Simulation summary

N3≡Ga• dangling bond near the Si3N4/Al0.25Ga0.75N polar-face interfaces, 0.6 Å into the Al0.25Ga0.75N from interface 1, the metal face, (0001), of Al0.25Ga0.75N against Si3N4, total charge 0, reaction: Ga-H + H′2 → Ga-H′ + HH′ by HISS (remark: one path at one site in one model; the bonds that change differ from those named; not checked against measurements) -> IS energy vs. isolated neutral passivated site + H2(g) 0.88 eV, energy of the activated complex (ref. charge-neutral passivated site alone and free H2) 1.70 eV, final-state energy relative to the isolated neutral passivated site and gas-phase H2 0.88 eV
bare α-quartz SiO2(0001), closed by siloxane bridges, reaction SiMe3(NMe2) → SiMe3* + NMe2* (dissociative adsorption), 1.44 nm² cell by RPBE//r2SCAN+rVV10 (remark: r2SCAN+rVV10 missed its lab check on barriers; may be largely strain) -> activation barrier relative to the adsorbed state 4.10 eV, transition state energy with respect to the isolated reactants 4.47 eV, energy barrier of the reverse step 0.13 eV, overall energy barrier (largest rise from any state to a later one) 4.47 eV
adsorbed W(CO)6 on hydroxylated alpha-Al2O3(0001), 15.3 bridging OH/nm², coverage 0.73 per nm², intact by rev-vdW-DF2//r2SCAN+rVV10 (remark: not checked against measurements) -> ΔE_ads (negative means binding) -0.38 eV
CHCCHCHCC* + O* -> CCCHCHCC* + OH* on Mo (110) by rev-vdW-DF2 (remark: not checked against measurements) -> energy of reaction with all species adsorbed separately 1.17 eV
InGaZnO4 (amorphous, quench rate = 270 K/ps), H atom (neighbours Ga at 1.58 Å (which has 4 O), Ga at 2.15 Å (4 O), In at 2.24 Å (5 O); nearest O at 2.38 and 2.39 Å) at interstitial H (charge -1; as H on metal; nearest metals Ga at 1.6 Å, Ga at 2.2 Å, In at 2.2 Å, Ga at 2.8 Å and Zn at 3.0 Å) by HSE06 on r2SCAN geometries (remark: such values missed their lab check, which had only other elements; a learned potential made the glass; usually not the lowest form at this charge) -> nuclear quadrupole coupling constant C_Q of ²H 0.070 MHz, electric field gradient asymmetry parameter 0.35
β-Si3N4(0001) with 6.0 OH and 6.0 NH per nm², reaction O-H* + Ru(EtCp)2 → O-Ru(EtCp)* + EtCpH (Ru(EtCp)2 = bis(ethylcyclopentadienyl)ruthenium) at a full inhibitor layer of (dimethylamino)trimethylsilane (bound by SiMe3(NMe2) + H* → SiC3H9* + C2H7N; 2.0 per nm²), less one molecule per cell,, 1.50 nm² cell by r2SCAN+rVV10 (remark: not checked against measurements; from a constrained structure, not a true saddle; the slab has a lower form) -> TS energy relative to separated reactants 0.23 eV, activation energy from the adsorbed state 1.35 eV, change in transition-state energy due to the inhibitor (inhibited − uninhibited, most favorable site on each) -0.62 eV
a single Ag adatom on Ti(0001), unreacted with the surface by PBEsol (remark: the same calculation in r2SCAN+rVV10 missed its lab check; the program warned about an electronic state; the slab's magnetism may be an artefact) -> energy released on adsorbing a free atom from vacuum (positive if exothermic) 3.29 eV
the reaction CH3NC(CH3)O* → CH3C(O)NCH2* + H* on Ir(111) by optB88-vdW//rev-vdW-DF2 (remark: not checked against measurements) -> energy of reaction with all species adsorbed separately 0.02 eV
H-covered Si(110), reaction GaCl3(g) + H* → GaCl2* + HCl(g) (exchange with a surface group; the two bonds swap partners) at a surface Si atom, 1.25 nm² cell by transition-state theory on HSE06-D3(BJ)//r2SCAN+rVV10 (remark: not checked against measurements; a higher saddle may lie on the way; other bonds change too) -> base-10 logarithm of the per-site rate (s⁻¹, per free site) of barrier crossing from the gas at 1 Torr and 400 °C -4.0, base-10 logarithm of the per-site rate (s⁻¹, per free site) of barrier crossing from the gas at 1 Torr and 600 °C -2.6, base-10 logarithm of the per-site rate (s⁻¹, per free site) of barrier crossing from the gas at 1 Torr and 800 °C -1.6, base-10 logarithm of the per-site rate (s⁻¹, per free site) of barrier crossing from the gas at 1 Torr and 1000 °C -0.9, log10 of the rate constant in s⁻¹ from the adsorbed state at 400 °C 2.3, log10 of the rate constant in s⁻¹ from the adsorbed state at 600 °C 4.8
bixbyite In2O3 (space group Ia-3), vacancy of In, on the In site with 6 O neighbours at a mean 2.19 Å, net spin 3 μB at charge +2 and 2 μB at charge +1 by HISS (remark: the same atoms are lower as another defect; the spin is unsure; the host also self-traps holes; such values missed their lab check) -> E_abs for hole photoemission to the valence band from q = +2 (vertical) 2.36 eV
elementary step SiI2CH3* → CH3* + SiI2* over the Si termination of C49-TiSi2(021) indexed with a < c < b by harmonic transition-state theory on r2SCAN+rVV10//rev-vdW-DF2 (remark: the same calculation in rev-vdW-DF2 missed its lab check on barriers; an adsorbate has partly split; further bonds break past the saddle) -> log10 of the reverse rate constant in s⁻¹ at 300 °C, per site at unit coverages -3.8
substitutional Ag on Al sites at the Σ3 (112)[1-10] STGB in CsCl-structured NiAl, 1.24 solute atoms per nm² by r2SCAN + Landauer transport (remark: this method missed its lab check on pure metals' clean boundaries; may not be converged) -> ΔRA relative to the clean boundary 0.026 fΩ m², resistance–area product (RA) 0.317 fΩ m², ⟨R⟩, average electron reflection probability 24.9 %, Landauer conductance per unit cross-sectional area 0.7861 ×10¹⁵ S/m²
a-Ta2O5 (4.7 OH/nm²), reaction C4H12NSi* + H2O → C4H13NOSi + H* at a full inhibitor layer of bis(dimethylamino)dimethylsilane (bound by SiMe2(NMe2)2 + H* → SiC4H12N* + C2H7N; 3.1 per nm²), 1.27 nm² cell by optB88-vdW//r2SCAN+rVV10 (remark: r2SCAN+rVV10 missed its lab check on layers' densities and losses; a higher saddle may lie on the way; one patch of a glass that a learned potential made; the slab has a lower form) -> activation energy from the adsorbed state 1.62 eV, TS energy relative to separated reactants 0.97 eV
CH3F adsorbed on Rh(111) by RPBE//rev-vdW-DF2 (remark: the same calculation in rev-vdW-DF2 missed its lab check) -> binding energy to the surface (negative if bound) 0.14 eV, formation energy relative to CH4(g), HF(g) and H2(g) 1.34 eV
ALD surface step Cu(CH3CH(CH2)NC(CH3)NCH(CH3)CH3)* → Cu* + CH3CH(CH2)NC(CH3)NCH(CH3)CH3* on the Al-terminated θ-CuAl2(001) slab by r2SCAN+rVV10//rev-vdW-DF2 (remark: this method puts whole depositions too far uphill; the surface itself rearranges) -> energy of reaction with all species adsorbed separately -0.15 eV
tungsten cluster containing 2 atoms, supported on copper(100), lowest form found, unreacted with the surface by r2SCAN+rVV10 (remark: this method missed its lab check) -> binding energy per atom relative to isolated adatoms (positive = bound) 1.51 eV, E_(N−1) + E1 − EN (adsorbed clusters and isolated adatom) 3.03 eV, excess energy per atom relative to the bulk metal 3.31 eV, per-atom atomisation energy of the adsorbed cluster into gas-phase atoms, leaving the clean slab 5.04 eV
bare Ru(0001) as against amorphous HfO2 with 6.7 × 10¹⁴ OH/cm², initial uptake of HfCl4 after the inhibitor butanal (100 Pa; a full layer wherever it stays), precursor at 10 Pa by transition-state theory on optB88-vdW//r2SCAN+rVV10 (no better than guessing on published processes) (remark: r2SCAN+rVV10 missed its lab check on sticking probabilities; first steps on ideal surfaces, not a film's selectivity; one patch of a glass that a learned potential made; this approach missed its lab check on selectivity; uptake on HfO2 is rough; uptake on Ru(0001) is rough) -> log10 of the uptake selectivity for Ru(0001) over HfO2 (ratio of rates) at 150 °C -0.2, log10 of the uptake selectivity for Ru(0001) over HfO2 (ratio of rates) at 250 °C -0.7, log10 of the uptake selectivity for Ru(0001) over HfO2 (ratio of rates) at 350 °C -1.2
the reaction N2* → 2 N* on Ru(0001) precovered with 9.8 NH per nm², 1.02 nm² cell by rev-vdW-DF2 (remark: not checked against measurements; the layer rearranges into a higher form than its reference, and a lower one may exist) -> energy of reaction with all species adsorbed separately 0.41 eV
wurtzite Al0.75Sc0.25N with Ga on 16.7% of the cation sites, (0001) film at -1% biaxial strain, one quasi-random Al28Sc12Ga8N48 cell by r²SCAN (remark: not checked against measurements) -> vL along c at constant D 9.01 km s⁻¹
tetragonal MoSi2(112) slab with Si termination and a CH3O adsorbate layer, 1.24 nm² cell by rev-vdW-DF2 (remark: not checked against measurements) -> adlayer formation energy per adsorbate at 0.8 nm⁻², from CH4(g), H2O(g) and H2(g) -0.33 eV, adlayer formation energy per adsorbate at 2.4 nm⁻², from CH4(g), H2O(g) and H2(g) -0.30 eV, adlayer formation energy per adsorbate at 4.8 nm⁻², from CH4(g), H2O(g) and H2(g) -0.27 eV
gaseous SnCl2(AsH3), name: (arsine)dichlorotin by binary-encounter-Bethe (BEB) theory on Hartree-Fock orbitals with an ωB97M-V threshold (remark: not checked against measurements) -> total ionisation cross section σ_ion for 10 eV electrons 0.183 Å², total ionisation cross section σ_ion for 12 eV electrons 0.819 Å², total ionisation cross section σ_ion for 15 eV electrons 3.06 Å², total ionisation cross section σ_ion for 20 eV electrons 7.12 Å², total ionisation cross section σ_ion for 30 eV electrons 12.0 Å², total ionisation cross section σ_ion for 50 eV electrons 15.2 Å²
the transition state in the aqueous oxidation of the Si-Si bond of SiH(SiH3)(OH)-SiH3 (a cluster model of silicon) by H2O2, 3 further explicit waters, etchant at 1 mol/L, one-step oxidation; at this point: 2 Si-O bonds form, Si-Si breaks, O-O breaks and 2 H transfers by B3LYP-D4/C-PCM -> Si–Si distance to the leaving group 2.477 Å, absolute value of the imaginary frequency 406 cm^-1, incipient Si–O bond length 1.783 Å, ∠(incoming group···central atom–leaving group) 72 °
amorphous In-Ga-Zn oxide (In:Ga:Zn = 3:1:1), Ga atom (with a share of the trapped electrons; neighbours O at 1.85, 1.85, 1.89 and 1.91 Å; nearest metal In at 2.95 Å; 2.2 Å from the defect) at an O vacancy (charge 0; the missing O was bonded to 3 In and 1 Ga; nearest metals In at 2.1 Å, In at 2.1 Å, Ga at 2.2 Å, In at 2.4 Å and In at 2.6 Å) by HSE06 ΔSCF on r2SCAN geometries (remark: not checked against measurements; a learned potential made the glass; it may ionize in a larger cell) -> Ga 2p core-level binding energy shift relative to the Ga average in the defect-free film 0.39 eV
the gas-phase reaction SnCl3(OPh) → SnCl3 + OPh by a collision-limit estimate on r2SCAN-D4//PBE0-D3(BJ) (remark: not checked against measurements) -> upper-bound log10 k(p→∞) at 200 °C, with k in s⁻¹ -3.9, upper-bound log10 k(p→∞) at 300 °C, with k in s⁻¹ 0.2, upper-bound log10 k(p→∞) at 400 °C, with k in s⁻¹ 3.0